an O vacancy near the interface of amorphous Al2O3 on bixbyite In2O3(001), 1.9 Å into the amorphous Al2O3 from interface 1, total charge +2, reaction: H in the O vacancy + H on a nearby anion → the vacancy + H2
functional: HSE06
remark: one path at one site in one model; not checked against measurements
forward barrier: 1.62 eV
reverse barrier: 0.62 eV
reaction energy (final less initial state): 0.99 eV

•Si≡Si3 defect near the Si2N2O/Si(001) interface, 1.0 Å into the Si from interface 2, total charge 0, reaction: Si• + H2 → Si-H + H
functional: RPBE
remark: one path at one site in one model; the released atom ends up bonded, not free; an end point may not be fully relaxed; the same calculation in HSE06 missed its lab check
forward barrier: 0.81 eV

V_O near the a-HfO2/a-In2O3 interface, 5.4 Å into the amorphous HfO2 from interface 1, total charge +1, reaction: H in the O vacancy → the vacancy + H on a nearby anion
functional: HISS
remark: one path at one site in one model; an end point may not be fully relaxed; not checked against measurements
forward barrier: 2.53 eV

Si DB (back bonds: 2 Ge, 1 Si) near the HfO2/SiO2/Si0.75Ge0.25(001) interface (Si0.75Ge0.25 pseudomorphic to Si), 0.6 Å into the Si0.75Ge0.25 from interface 4, the lower (001) face of Si0.75Ge0.25 against SiO2, total charge +1, reaction: Si-H + H on an anion → bare Si + H2
functional: HSE06
remark: one path at one site in one model; an end point may not be fully relaxed; this method missed its lab check
forward barrier: 0.47 eV

an As dangling bond (backed by one As, one Ga and one In) near the interface of Al2O3 on As-terminated In0.5Ga0.5As(001), 1.3 Å into the In0.5Ga0.5As from interface 1, the upper As-terminated (001) face of In0.5Ga0.5As against Al2O3, total charge 0, reaction: As-H + H2O → As-OH + H2
functional: r2SCAN
remark: one path at one site in one model; an end point may not be fully relaxed; more than one step, with one saddle converged; not checked against measurements
forward barrier: 1.59 eV

a Si dangling bond (backed by two Si and one O) near the interface of HfO2/SiO2 on Si(001) (model 2), 0.5 Å into the Si from interface 1, the upper (001) face of Si against SiO2, total charge 0, reaction: Si• + H2 → Si-H + H
functional: r2SCAN
remark: one path at one site in one model; the released atom ends up bonded, not free; the same calculation in HSE06 missed its lab check
forward barrier: 0.78 eV
reverse barrier: 1.81 eV
reaction energy (final less initial state): -1.02 eV

oxygen vacancy near the Al2O3/GaN(0001) interface, 1.1 Å into the amorphous Al2O3 from interface 1, the Ga face, (0001), of GaN against Al2O3, total charge +1, reaction: H in the O vacancy → the vacancy + H on a nearby anion
functional: r2SCAN
remark: one path at one site in one model; not checked against measurements
forward barrier: 1.89 eV
reverse barrier: 0.62 eV
reaction energy (final less initial state): 1.26 eV

oxygen vacancy near the a-SiO2/a-InGaZnO4 interface (model 2), 1.8 Å into the amorphous SiO2 from interface 2, total charge +1, reaction: H in the O vacancy → the vacancy + H on a nearby anion
functional: HISS
remark: one path at one site in one model; not checked against measurements
forward barrier: 2.55 eV
reverse barrier: 0.33 eV
reaction energy (final less initial state): 2.21 eV

•N≡Si2Ga center near the Si3N4 interface with polar Al0.25Ga0.75N surfaces, 1.1 Å into the amorphous Si3N4 from interface 1, the metal face, (0001), of Al0.25Ga0.75N against Si3N4, total charge 0, reaction: N• + H2 → N-H + H
functional: r2SCAN+rVV10
remark: one path at one site in one model; the released atom ends up bonded, not free; more than one step, with one saddle converged; not checked against measurements
forward barrier: 0.18 eV
reverse barrier: 1.89 eV

oxygen vacancy near the interface between amorphous Al2O3 and ZnO(11-20), 2.3 Å into the ZnO from interface 1, total charge +1, reaction: H in the O vacancy → the vacancy + H on a nearby anion
functional: r2SCAN
remark: one path at one site in one model; not checked against measurements
forward barrier: 1.51 eV

O vacancy near the SiO2/Si0.5Ge0.5(001) interface, with Si0.5Ge0.5 strained to Si, 0.9 Å into the Si0.5Ge0.5 from interface 1, total charge +1, reaction: Si-H-Si → Si-Si + H on a nearby anion
functional: HSE06
remark: one path at one site in one model; not checked against measurements
forward barrier: 1.79 eV
reverse barrier: 1.01 eV
reaction energy (final less initial state): 0.78 eV

near-interface Si dangling-bond defect backed by one Si and two O in SiO2 on Si(110), 1.4 Å into the amorphous SiO2 from interface 1, total charge 0, reaction: Si• + NH3 → Si-NH2 + H
functional: HSE06
remark: one path at one site in one model; the released atom ends up bonded, not free; an end point may not be fully relaxed; more than one step, with one saddle converged; not checked against measurements
forward barrier: 0.21 eV

an O dangling bond (backed by three Hf) near the interface of amorphous HfO2 on monolayer WS2, 1.4 Å into the amorphous HfO2 from interface 2, total charge 0, reaction: O-H + H′2 → O-H′ + HH′
functional: RPBE
remark: one path at one site in one model; more than one step, with one saddle converged; not checked against measurements
forward barrier: 0.98 eV
reverse barrier: 0.97 eV

Si dangling bond (three Si back-bonds) near the interface of SiO2 on Si0.75Ge0.25(001) coherently strained to Si, 0.8 Å into the Si0.75Ge0.25 from interface 2, total charge 0, reaction: Si-F + H2O → Si-OH + HF
functional: RPBE
remark: one path at one site in one model; may include a change elsewhere in the stack; not checked against measurements
forward barrier: 0.66 eV
reverse barrier: 0.31 eV
reaction energy (final less initial state): 0.35 eV

V_O near the a-HfO2/a-Al2O3 interface, 5.5 Å into the amorphous HfO2 from interface 1, total charge +1, reaction: H in the O vacancy → the vacancy + H on a nearby anion
functional: r2SCAN
remark: one path at one site in one model; not checked against measurements
forward barrier: 3.07 eV
reverse barrier: 0.93 eV
reaction energy (final less initial state): 2.13 eV

regular Si-O bond near the interface of nitrided SiO2 on 4H-SiC(11-20), 0.7 Å into the amorphous SiO2 from interface 1, total charge 0, reaction: Si-O + H2O → Si-OH + H-O
functional: HISS
remark: one path at one site in one model; may include a change elsewhere in the stack; not checked against measurements
forward barrier: 1.48 eV
reverse barrier: 0.33 eV
reaction energy (final less initial state): 1.14 eV

N vacancy near the interface of Si3N4 on the polar faces of GaN, 3.9 Å into the GaN from interface 1, the Ga face, (0001), of GaN against Si3N4, total charge +2, reaction: H in the N vacancy → the vacancy + H on a nearby anion
functional: HSE06
remark: one path at one site in one model; a higher saddle may be missing; not checked against measurements
forward barrier: 2.27 eV

an O vacancy near the interface of amorphous HfO2 on amorphous InGaZnO4, 6.7 Å into the amorphous InGaZnO4 from interface 2, total charge 0, reaction: the O vacancy + H2 → 2 H on its cations
functional: HISS
remark: one path at one site in one model; may include a change elsewhere in the stack; the reactants have a lower arrangement; not checked against measurements
forward barrier: 0.72 eV

normal Hf-O bond near the interface of a-HfO2 on a-InGa3Zn2O8, 3.0 Å into the amorphous HfO2 from interface 1, total charge 0, reaction: among the atoms of Hf-O + HF, a step that breaks O-Hf, O-H, O-Hf, O-Hf, Hf-O, Hf-O and Hf-F and forms Zn-O, O-Hf, O-Hf, O-Hf, O-Hf, O-Hf, O-H, Hf-F, Hf-O, Hf-F and Hf-O
functional: HSE06
remark: one path at one site in one model; a more direct path may be much lower; may include a change elsewhere in the stack; more than one step, with one saddle converged; not checked against measurements
forward barrier: 1.02 eV
reverse barrier: 0.97 eV

an O vacancy near the interface of amorphous HfO2 on amorphous In3GaZn2O8, 0.5 Å into the amorphous In3GaZn2O8 from interface 2, total charge +2, reaction: H in the O vacancy + H on a nearby anion → the vacancy + H2
functional: r2SCAN
remark: one path at one site in one model; not checked against measurements
forward barrier: 1.18 eV
reverse barrier: 0.05 eV
reaction energy (final less initial state): 1.13 eV

V_O near the a-HfO2/a-SiO2 interface, 1.5 Å into the amorphous SiO2 from interface 1, total charge +2, reaction: H in the O vacancy + H on a nearby anion → the vacancy + H2
functional: HISS
remark: one path at one site in one model; more than one step, with one saddle converged; the reactants have a lower arrangement; not checked against measurements
forward barrier: 1.25 eV

N(Si)2 dangling-bond defect near the Si(001)/Si3N4 interface, 1.6 Å into the amorphous Si3N4 from interface 1, total charge 0, reaction: N-H → bare N + H on a nearby anion
functional: HSE06
remark: one path at one site in one model; not checked against measurements
forward barrier: 1.45 eV
reverse barrier: 0.32 eV
reaction energy (final less initial state): 1.13 eV

an N dangling bond (backed by two Ga and one Al) near the interface of Al2O3 on Al0.25Ga0.75N(0001), 1.1 Å into the Al0.25Ga0.75N from interface 2, the N face, (000-1), of Al0.25Ga0.75N against Al2O3, total charge 0, reaction: N-H + H′2 → N-H′ + HH′
functional: HSE06
remark: one path at one site in one model; not checked against measurements
forward barrier: 2.69 eV
reverse barrier: 2.69 eV
reaction energy (final less initial state): 0.00 eV

three-coordinated Si bonded to one Ge, one O and one Si near the interface of HfO2/SiO2 on Si0.5Ge0.5(001) biaxially strained to Si, 0.4 Å into the Si0.5Ge0.5 from interface 4, the lower (001) face of Si0.5Ge0.5 against SiO2, total charge 0, reaction: Si-H → bare Si + H in a nearby bond
functional: RPBE
remark: one path at one site in one model; the bonds that change differ from those named; the same calculation in HSE06 missed its lab check
forward barrier: 2.52 eV
reverse barrier: 0.84 eV
reaction energy (final less initial state): 1.68 eV

an O vacancy near the interface of amorphous Al2O3 on amorphous InGa3Zn2O8, 1.2 Å into the amorphous Al2O3 from interface 1, total charge 0, reaction: the O vacancy + H2 → 2 H on its cations
functional: r2SCAN+rVV10
remark: one path at one site in one model; not checked against measurements
forward barrier: 0.55 eV

•Ge≡Ge3 defect near the Al2O3/Ge(001) interface, 0.6 Å into the Ge from interface 2, the lower (001) face of Ge against Al2O3, total charge 0, reaction: Ge• + H2 → Ge-H + H
functional: HSE06
remark: one path at one site in one model; the released atom ends up bonded, not free; an end point may not be fully relaxed; not checked against measurements
forward barrier: 1.42 eV

regular Si-O bond near the interface of Si4O5N2 on Si(001), 0.7 Å into the Si from interface 1, total charge 0, reaction: Si-O + H2 → Si-H + H-O
functional: r2SCAN+rVV10
remark: one path at one site in one model; not checked against measurements
forward barrier: 1.22 eV
reverse barrier: 1.22 eV
reaction energy (final less initial state): 0.00 eV

a Ga dangling bond (backed by two As and one O) near the interface of Al2O3 on Ga-terminated GaAs(001), 0.5 Å into the GaAs from interface 2, the lower cation-terminated (001) face of GaAs against Al2O3, total charge 0, reaction: Ga• + HF → Ga-F + H
functional: RPBE
remark: one path at one site in one model; the released atom ends up bonded, not free; not checked against measurements
forward barrier: 0.09 eV

dangling bond of Si3≡C• type near the Al2O3/4H-SiC(0001) interface, 1.0 Å into the 4H-SiC from interface 2, the C face, (000-1), of 4H-SiC against Al2O3, total charge 0, reaction: among the atoms of C• + H2, a step that breaks C-H and Al-H and forms C-H, Al-H and Al-H
functional: r2SCAN
remark: one path at one site in one model; a more direct path may be much lower; an end point may not be fully relaxed; more than one step, with one saddle converged; the path dips below its start; the same calculation in HSE06 missed its lab check
forward barrier: 0.23 eV

•Ge≡Ge3 defect near the SiO2/Ge(001) interface, 0.7 Å into the Ge from interface 1, total charge 0, reaction: Ge• + H2 → Ge-H + H
functional: RPBE
remark: one path at one site in one model; not checked against measurements
forward barrier: 1.84 eV
reverse barrier: 0.12 eV
reaction energy (final less initial state): 1.72 eV

regular O atom near the a-HfO2/a-InGaZn4O7 interface, 1.8 Å into the amorphous HfO2 from interface 2, total charge +1, reaction: O-H → H on another O, sought towards the channel's middle
functional: HISS
remark: one path at one site in one model; not checked against measurements
forward barrier: 0.88 eV
reverse barrier: 0.29 eV
reaction energy (final less initial state): 0.60 eV

O3≡Ge• dangling bond near the GeO2/Ge(001) interface, 3.7 Å into the amorphous GeO2 from interface 2, total charge 0, reaction: Ge-H + H2O → Ge-OH + H2
functional: HSE06
remark: one path at one site in one model; not checked against measurements
forward barrier: 2.37 eV